Calculated properties

Q: What does PBEsol ΔSCF on r2SCAN+rVV10 geometries give for a W atom (bonded to 6 F, and to Si of the surface) of intact adsorbed WF6 on bare NiSi(010), in the setting Pnma, whose b is the shortest axis (coverage 0.89 per nm²) (remark: not checked against measurements; the thin slab distorts; the surface is metastable, as it has a lower form; partly dissociated, with a bond stretched by over 18%; at best metastable, as a reacted form is lower; less sure for a transition metal in a compound)?
A: The core-level W 4f7/2 binding-energy shift (relative to W bonded to 6 F in gaseous WF6, after adding the adsorbate-free surface's work function) is -6.63 eV.

Q: What does r2SCAN ΔSCF on r2SCAN+rVV10 geometries give for a W atom (bonded to 6 F, and to O of the surface) of intact adsorbed WF6 on (2×2)-O_fcc/Ir(111) at θ_O = 0.25 (coverage 0.98 per nm²) (remark: not checked against measurements; partly dissociated, with a bond stretched by over 18%; a bond of the surface opens; less sure for a transition metal in a compound)?
A: The core-level W 4f7/2 binding-energy shift (relative to W bonded to 6 F in gaseous WF6, after adding the adsorbate-free surface's work function) is -5.32 eV, the initial-state part of the W 4f7/2 shift (relative to W bonded to 6 F in gaseous WF6, after adding the adsorbate-free surface's work function) is -2.11 eV and the final-state (screening) part of the W 4f7/2 shift (relative to W bonded to 6 F in gaseous WF6, after adding the adsorbate-free surface's work function) is -3.21 eV.

Task: estimate the PBEsol ΔSCF on r2SCAN+rVV10 geometries result for a W atom (in C10H24N3W; bonded to 3 N, and to Ru of the surface) of reacted W(NtBu)2(NMe2)2 (split into C10H24N3W (on Ru) and C2H6N (on Ru)) on bare Ru(0001) (coverage 0.63 per nm²) (remark: not checked against measurements; other products may be lower; less sure for a transition metal in a compound).
Answer: core-level W 4f7/2 binding-energy shift (relative to W bonded to 4 N in gaseous W(NtBu)2(NMe2)2, after adding the adsorbate-free surface's work function) -0.74 eV